First-principles data

sapphire (Al2O3), Cl(O)–Ca(Al) center, charge 0, atom: Cl with 3 Al at 2.13 to 2.24 Å, 1 Ca at 2.49 Å and 5 O at 2.70 to 2.73 Å, part of the defect by HSE06 ΔSCF on r2SCAN geometries (remark: such values missed their lab check, which had only other elements) => Cl 2p binding energy minus that of chlorine substituting for oxygen in charge state +1 -0.82 eV